Task: estimate the r2SCAN+rVV10 result for La,Al-codoped polar orthorhombic (Pca2_1) Hf<sub>0.5</sub>Zr<sub>0.5</sub>O<sub>2</sub> with La on 6.25% and Al on 6.25% of the cation sites and compensating vacancies on 3.12% of the O sites (fully relaxed, single Hf<sub>14</sub>Zr<sub>14</sub>La<sub>2</sub>Al<sub>2</sub>O<sub>62</sub> SQS) (remark: the polar phase is strongly distorted).
Answer: density 7.797 g/cm3 and effective polar phonon frequency ω<sub>eff</sub> 257 1/cm

Q: What does r2SCAN+rVV10 give for wz-BeO with a cation-site Zn concentration of 50% (fully relaxed, single Be<sub>24</sub>Zn<sub>24</sub>O<sub>48</sub> SQS)?
A: The density is 4.873 g/cm3, the effective polar phonon frequency (⊥ c) is 507 1/cm and the effective polar-mode frequency along the c-axis is 490 1/cm.

Task: estimate the rev-vdW-DF2 result for solid Nb(C8H5F3NO)(OiPr)4 (C8H5F3NO has SMILES [O-]C(=Cc1ccccn1)C(F)(F)F) (molecular crystal, space group P21/c, Z = 4 in the primitive cell).
Answer: density 1.426 g/cm3 and unique-axis lattice constant 18.874 Å

Task: estimate the r2SCAN+rVV10 result for wurtzite AlN with Mg on 8.33% of the cation sites and Ti on 8.33% of the cation sites ((0001) film at -1% biaxial strain, one quasi-random Al40Mg4Ti4N48 cell).
Answer: density 3.349 g/cm3, effective polar phonon frequency (⊥ c) 665 1/cm and effective polar-mode frequency along the c-axis 583 1/cm

Q: What does r2SCAN+rVV10 give for Pca2₁ Hf<sub>0.5</sub>Zr<sub>0.5</sub>O<sub>2</sub> with 6.25% La on cation sites, compensated by vacancies on 1.56% of O sites (film orientation (111), +3% biaxial strain, Hf<sub>15</sub>Zr<sub>15</sub>La<sub>2</sub>O<sub>63</sub> simulation cell, one quasi-random structure)?
A: The density is 7.844 g/cm3 and the effective polar phonon frequency ω<sub>eff</sub> is 226 1/cm.

Task: estimate the r2SCAN+rVV10 result for Pca2₁ Hf<sub>0.5</sub>Zr<sub>0.5</sub>O<sub>2</sub> with 12.5% Gd on cation sites, compensated by vacancies on 3.12% of O sites (film orientation (001), +2% biaxial strain, Hf<sub>14</sub>Zr<sub>14</sub>Gd<sub>4</sub>O<sub>62</sub> simulation cell, one quasi-random structure).
Answer: density 7.918 g/cm3 and effective polar phonon frequency ω<sub>eff</sub> 271 1/cm

Q: What does r2SCAN+rVV10 give for wz-Al<sub>0.83</sub>Sc<sub>0.17</sub>N with a cation-site La concentration of 16.7% (fully relaxed, single Al<sub>32</sub>Sc<sub>8</sub>La<sub>8</sub>N<sub>48</sub> SQS)?
A: The density is 4.173 g/cm3, the effective polar phonon frequency (⊥ c) is 494 1/cm and the effective polar-mode frequency along the c-axis is 437 1/cm.

Task: estimate the r2SCAN+rVV10 result for wurtzite GaN with Er on 4.17% of the cation sites (stress-free, one quasi-random Ga46Er2N48 cell).
Answer: density 6.324 g/cm3, effective polar phonon frequency (⊥ c) 548 1/cm and effective polar-mode frequency along the c-axis 521 1/cm

Q: What does GGA-PBEsol give for randomly placed Mo vacancies in Mo3Si (space group Pm-3n) (6.2 per 100 lattice sites, or 8% of the Mo sites)?
A: The density is 8.72 g/cm3 and the (V − V<sub>perfect</sub>)/V<sub>perfect</sub> at equal number of lattice sites (uncertainty ≥ 0.5 pp) is -2.6 %.

Q: What does r2SCAN+rVV10 give for wz-Al<sub>0.75</sub>Sc<sub>0.25</sub>N with a cation-site B concentration of 8.33% (film orientation (0001), -2% biaxial strain, Al<sub>32</sub>Sc<sub>12</sub>B<sub>4</sub>N<sub>48</sub> simulation cell, one quasi-random structure)?
A: The density is 3.395 g/cm3, the effective polar phonon frequency (⊥ c) is 610 1/cm and the effective polar-mode frequency along the c-axis is 569 1/cm.

Q: What does r2SCAN+rVV10 give for polar orthorhombic ZrO<sub>2</sub> (space group Pca2_1) with 12.5% of the cations replaced by Lu and 12.5% by Ta (fully relaxed, single Zr<sub>24</sub>Lu<sub>4</sub>Ta<sub>4</sub>O<sub>64</sub> SQS)?
A: The density is 7.109 g/cm3 and the effective polar phonon frequency ω<sub>eff</sub> is 300 1/cm.

Q: What does GGA-PBEsol give for amorphous solid Ta<sub>36</sub>Al<sub>54</sub>N<sub>10</sub> (melt-quench model) (remark: a learned potential made the glass)?
A: The density is 8.53 g/cm3.

Task: estimate the r2SCAN+rVV10 result for P42/nmc-phase Hf<sub>0.5</sub>Zr<sub>0.5</sub>O<sub>2</sub> whose cation sites are 6.25% Be and whose O sites are 3.12% vacant, the vacancies compensating the dopant (fully relaxed, single Hf<sub>15</sub>Zr<sub>15</sub>Be<sub>2</sub>O<sub>62</sub> SQS).
Answer: density 7.964 g/cm3 and effective polar phonon frequency ω<sub>eff</sub> 228 1/cm

Task: estimate the r2SCAN+rVV10 result for baddeleyite-type (P21/c) HfO<sub>2</sub> with Sc substituting 6.25% of the cations, dopant-compensating vacancies on 1.56% of the O sites and additional uncompensated vacancies on 1.56% of the O sites (fully relaxed, single Hf<sub>30</sub>Sc<sub>2</sub>O<sub>62</sub> SQS).
Answer: density 9.772 g/cm3 and effective polar phonon frequency ω<sub>eff</sub> 349 1/cm

Task: estimate the r2SCAN+rVV10 result for BSG (Si<sub>30</sub>B<sub>8</sub>O<sub>72</sub>, B:Si = 4:15) (for a set of 5 structural models, each with 110 atoms) (remark: the glass is a bond-switching model).
Answer: density 2.19 g/cm³

Task: estimate the GGA-PBEsol result for amorphous solid Al<sub>2</sub>Ti (melt-quench model) (remark: a learned potential made the glass).
Answer: density 3.45 g/cm3 and volume change from the Cmmm crystal with as many atoms (uncertain by 0.5 points or more) 5 %